Fr<sub>2</sub>AgAsCl<sub>6</sub> (Fm-3m), +2.4% isotropic strain within the (001) plane by r2SCAN → density 4.697 g/cm³, mean distance to the nearest neighbour 2.776 Å, shortest distance from Ag to its first shell of neighbours 2.619 Å, longest distance from Ag to its first shell of neighbours 2.846 Å, strain normal to the (001) plane -2.130 %
LaYSe<sub>3</sub> (Pnma) by PBEsol → energy of formation -1.95 eV/atom
Pb<sub>2</sub>HgSnSe<sub>4</sub> (P2/m) by PBEsol → bulk modulus 57 GPa
GaAl2N3 (I4/mmm), -1.6% biaxial strain in the (001) plane by PBEsol → energy relative to the unstrained cell 6.841 meV/atom, mean in-plane stress, positive in tension -8.110 GPa
PtSnSeS<sub>2</sub> (C2/m), -0.75% isotropic strain within the (010) plane by optB88-vdW → energy relative to the unstrained cell 0.454 meV/atom, mean in-plane stress, positive in tension -0.369 GPa
LiSc<sub>2</sub>TaO<sub>6</sub> (R3) by HSE06 → calculated smallest direct gap 6.085 eV
MgZn<sub>5</sub>S<sub>4</sub>Se<sub>2</sub> (P3m1), +1% isotropic strain within the (0001) plane by r2SCAN → lattice constant a 3.937 Å, lattice constant c 19.13 Å, density 4.123 g/cm³, mean distance to the nearest neighbour 2.376 Å, shortest distance from Se to its first shell of neighbours 2.432 Å, longest distance from Se to its first shell of neighbours 2.491 Å
TaPd (P4/nmm) by SevenNet-0 (machine-learned potential) → volume 16.8 Å³/atom
Bi2Pd (Fm-3m) by PET-OMAD-S (machine-learned potential) → shear modulus (Hill average) 19.02 GPa, Young's modulus (Hill average) 52.71 GPa, elastic constant C11 118.6 GPa, elastic constant C12 55.74 GPa, elastic constant C44 13.43 GPa, Poisson's ratio (Hill average) 0.385
IrAsTe (Pmn2<sub>1</sub>) by r2SCAN → volume 20.7 Å³/atom
BaCaPdGa (R3m) by WC → calculated band gap 0.00 eV
V3Zn6Al2Ga (C2/m), at 8 GPa by PET-OMAD-S (machine-learned potential) → volume 12.8 Å³/atom